Calculated properties

Heusler SnTiRu2 (110) surface, 4.4 Å thick / r2SCAN / γ_surf: 2.05 J/m2